According to r²SCAN, HfAuGa intermetallic (F-43m, cubic) (at 600 K) has a frequency below which heat is carried in 100 nm grains (50%) of 64 cm-1 and a frequency below which heat is carried in 100 nm grains (90%) of 136 cm-1.
At the r²SCAN level, Al5P3S3 (Pmm2, orthorhombic) (at 600 K) shows a frequency below which heat is carried in 100 nm grains (50%) of 104 cm-1 and a frequency below which heat is carried in 100 nm grains (90%) of 226 cm-1.
At the r²SCAN level, Cu3V2O8 (P21/c) (at 600 K) shows a frequency below which heat is carried in 100 nm grains (50%) of 66 cm-1 and a frequency below which heat is carried in 100 nm grains (90%) of 250 cm-1.
At the r2SCAN+rVV10 level, K2Sb4S7 (C2/c, monoclinic) (at 300 K) shows a frequency below which heat is carried in 100 nm grains (50%) of 30 cm-1 and a frequency below which heat is carried in 100 nm grains (90%) of 127 cm-1.
At the r2SCAN+rVV10 level, ordered BaTe0.2S0.8 (C2/m, monoclinic) (at 600 K) shows a frequency below which heat is carried in 100 nm grains (50%) of 42 cm-1 and a frequency below which heat is carried in 100 nm grains (90%) of 93 cm-1.
At the r²SCAN level, BaSr2Ge3O9 (P-1, triclinic) (at 300 K) shows a frequency below which heat is carried in 100 nm grains (50%) of 50 cm-1 and a frequency below which heat is carried in 100 nm grains (90%) of 200 cm-1.
At the r²SCAN level, barium iridium oxide (Ba5Ir2O9) (P321, trigonal) (at 600 K) shows a frequency below which heat is carried in 100 nm grains (50%) of 42 cm-1 and a frequency below which heat is carried in 100 nm grains (90%) of 160 cm-1.
According to r²SCAN, 6H-BaTcO3 (at 600 K) has a frequency below which heat is carried in 100 nm grains (50%) of 69 cm-1 and a frequency below which heat is carried in 100 nm grains (90%) of 232 cm-1.
According to r²SCAN, zinc oxide (ZnO) (R3m, rhombohedral) (at 300 K) has a frequency below which heat is carried in 100 nm grains (50%) of 104 cm-1 and a frequency below which heat is carried in 100 nm grains (90%) of 201 cm-1.
According to r²SCAN, Y2GeO5 (Pnma, orthorhombic) (at 600 K) has a frequency below which heat is carried in 100 nm grains (50%) of 77 cm-1 and a frequency below which heat is carried in 100 nm grains (90%) of 219 cm-1.
According to r²SCAN, Al2(SeO3)3 (P63/m, hexagonal) (at 300 K) has a frequency below which heat is carried in 100 nm grains (50%) of 67 cm-1 and a frequency below which heat is carried in 100 nm grains (90%) of 154 cm-1.
At the r²SCAN level, indium aluminum phosphide (In2AlP3) (I-4m2, tetragonal) (at 600 K) shows a frequency below which heat is carried in 100 nm grains (50%) of 71 cm-1 and a frequency below which heat is carried in 100 nm grains (90%) of 176 cm-1.
At the r²SCAN level, sodium calcium bismuth oxide (Na3Ca2BiO6) (Fddd, orthorhombic) (at 600 K) shows a frequency below which heat is carried in 100 nm grains (50%) of 66 cm-1 and a frequency below which heat is carried in 100 nm grains (90%) of 222 cm-1.
At the r²SCAN level, calcium hafnium tin nitride (Ca2HfSnN4) (P2/m, monoclinic) (at 600 K) shows a frequency below which heat is carried in 100 nm grains (50%) of 130 cm-1 and a frequency below which heat is carried in 100 nm grains (90%) of 306 cm-1.
At the r²SCAN level, CaZr(AsO4)2 (I-4m2) (at 300 K) shows a frequency below which heat is carried in 100 nm grains (50%) of 99 cm-1 and a frequency below which heat is carried in 100 nm grains (90%) of 221 cm-1.
According to r2SCAN+rVV10, rubidium samarium sulfide (RbSmS2) (R-3m, rhombohedral) (at 600 K) has a frequency below which heat is carried in 100 nm grains (50%) of 59 cm-1 and a frequency below which heat is carried in 100 nm grains (90%) of 115 cm-1.